{"formula": "ZrSiC2", "sg": "No. 8", "xc": "GGA-PBEsol", "D_calc [g/cm^3]": 4.541, "mean NN distance [angstrom]": 1.978, "lattice parameter along the a axis [angstrom]": 14.75, "cell length b [angstrom]": 3.284, "c-axis length [angstrom]": 6.659, "lattice angle β of the conventional cell [degrees]": 102.9}
{"formula": "AgAu2", "sg": "Cmcm", "xc": "GGA-PBE", "D_calc [g/cm^3]": 15.55, "mean NN distance [angstrom]": 2.922, "lattice parameter along the a axis [angstrom]": 4.171, "cell length b [angstrom]": 12.36, "c-axis length [angstrom]": 4.157, "average Ag-site bond length (12 nearest neighbors) [angstrom]": 2.933}
{"formula": "BeSrO2", "sg": "No. 63", "xc": "r²SCAN", "D_calc [g/cm^3]": 4.790, "mean NN distance [angstrom]": 1.895, "lattice parameter along the a axis [angstrom]": 3.122, "cell length b [angstrom]": 10.89, "c-axis length [angstrom]": 5.247, "average Be-site bond length (4 nearest neighbors) [angstrom]": 1.716}
{"formula": "Mo3TiS8", "sg": "No. 44", "xc": "PBE+D3(BJ)", "D_calc [g/cm^3]": 4.714, "mean NN distance [angstrom]": 2.396, "lattice parameter along the a axis [angstrom]": 3.172, "cell length b [angstrom]": 23.78, "c-axis length [angstrom]": 5.532, "average Ti-site bond length (6 nearest neighbors) [angstrom]": 2.407}